Computed values

[PET-OMat-S (machine-learned potential)] Sr2CuO3 (strontium copper oxide) [#71], (010) surface plane, d_slab = 5.9 Å: surface energy = 1.0 J/m²